Calculated properties

Crystal, Symmetry, System, Functional, Remark, Result
"MgO:Be (rock salt, 8 Be_Mg in 16 f.u.)", -, "one quasi-random cell, stress-free, space group P1, pseudocubic axes a ≤ b ≤ c", r²SCAN+rVV10, not checked against measurements; the rock-salt cell is probably only metastable, a-axis length 4.083 angstrom; b-axis length 4.084 angstrom; c-axis lattice constant 4.253 angstrom; V per formula unit 17.69 Å³; max. cell-angle deviation from 90° 3.4 deg
polar orthorhombic HfO2 (space group 29) with cation-site Y at 6.25% and compensating O vacancies on 1.56% of the O sublattice, -, "(111) film at -1% biaxial strain, one quasi-random Hf30Y2O63 cell", r²SCAN+rVV10, not checked against measurements, cell length a 5.217 angstrom; b-axis lattice constant 5.017 angstrom; c-axis lattice parameter 5.065 angstrom
"α-phase Al2O3(0001) surface after hydroxylation, with an areal density of bridging OH of 15.3 nm⁻²", -, "reaction O-H* + RuCp2 → O-Ru(C5H5)* + CpH (first ligand exchange), 1.37 nm² cell", rev-vdW-DF2//r²SCAN+rVV10, r2SCAN+rVV10 missed its lab check on barriers; a lower path may exist; includes a rearrangement after desorption, overall kinetic barrier for reaction and desorption (largest cumulative climb between any state and a later one) 3.34 eV
the gas-phase ion-pair formation e⁻ + AsHBr2 → AsHBr⁺ + Br⁻ + e⁻, -, -, CCSD(T)//ωB97X-D3(BJ), not checked against measurements, thermochemical threshold at 0 K 7.98 eV
Si dangling bond (backed by three Si) near the interface of HfO2/nitrided SiO2 on Si(001), -, "0.5 Å into the Si from interface 4, the lower (001) face of Si against SiO2, Fermi level at the VBM of Si, against H2 molecules", r²SCAN, one site in one model; not checked against measurements, "formation energy in charge state 0, referenced to the H-passivated site 0.98 eV; formation energy in charge state -1, referenced to the H-passivated site 1.66 eV"
beta-Si3N4, "P6_3/m, #176", "O interstitial (O_{i}), neutral, 1e20 defects/cm³, averaged over directions", HSE06 (partly with r²SCAN force constants) + T-matrix and Boltzmann transport, the same calculation in r2SCAN missed its lab check; this method makes the pure crystal's conductivity far too high, added lattice thermal resistivity Δ(1/κ_L) at 300 K 2.6 m K/kW
L12 LiAu3, -, r2SCAN structure, HSE06 + Boltzmann transport with a constant mean free path, not checked against measurements, transverse orbital magnetoresistance Δρ/ρ at Bλ = 100 T nm (averaged over three axes) 2.8 %; transverse orbital magnetoresistance Δρ/ρ at Bλ = 1000 T nm (averaged over three axes) 54 %; orbital Δρ_∥/ρ_0 averaged over three axes at Bℓ = 100 T·nm 0.57 %; orbital Δρ_∥/ρ_0 averaged over three axes at Bℓ = 1000 T·nm 13 %
formation of Al(CH3CH(CH2)CH3)I* and I* from Al(CH3CH(CH2)CH3)I2* on the Al3Ti(110) surface terminated by aluminum, -, -, optB88-vdW//rev-vdW-DF2, this method puts whole depositions too far uphill; an adsorbate has partly split, energy of reaction with all species adsorbed separately 0.05 eV